Simulation summary

* CrZrN2Cl in F222: SevenNet-l3i5 (machine-learned potential) formation energy per atom -0.70 eV per atom
* W2TeReO12 in Pmmm: PBEsol formation energy per atom -1.69 eV per atom
* GaAl2 in P-3m1: PBEsol formation energy per atom 0.01 eV per atom
* BaSrHfZrO6 in F-43m: PBE (remark: doubtful: it includes the strain energy of another functional's geometry) formation energy per atom -3.32 eV per atom
* Hf3Ge2 in P4/mbm: r2SCAN formation energy per atom -0.76 eV per atom
* BaSrZrSnO6 in P4/mmm: PBEsol formation energy per atom -2.86 eV per atom
* MgZnSSe in P3m1: PBEsol formation energy per atom -0.97 eV per atom
* Be2Zn3Se2Te3 in R3m: PBE formation energy per atom -0.49 eV per atom
* In6N5P in P3m1: r2SCAN formation energy per atom -0.05 eV per atom
* Al7N2P3As2 in Cm: SevenNet-0 (machine-learned potential) formation energy per atom -0.61 eV per atom
* TiSnSe4 in Imma: LDA formation energy per atom -0.72 eV per atom
* BaPtSb in P-6m2: MACE-MPA-0 (machine-learned potential) formation energy per atom -0.95 eV per atom
* Y2O3 in R-3c: PBEsol formation energy per atom -3.60 eV per atom; vs experimental value: Y2O3 (C-type, Ia-3): formation enthalpy = -1905 kJ/mol, or -3.949 eV/atom
* Zr2Ir in I4/mcm: LDA (remark: doubtful: it includes the strain energy of another functional's geometry) formation energy per atom -0.64 eV per atom
* InAlSb2 in R3m: PET-MAD-S 1.6+D3(BJ) (machine-learned potential) formation energy per atom -0.20 eV per atom
* MgHgO2 in Amm2: MACE-MPA-0 (machine-learned potential) formation energy per atom -1.46 eV per atom